HSE06 run on CrPd14Te (space group P4/mmm), neutral Cr-on-Pd antisite (site 2 of 5), 32-atom cell, from the pure elements (remark: doubtful: it includes the strain energy of another functional's geometry) finished: formation enthalpy = -0.84 eV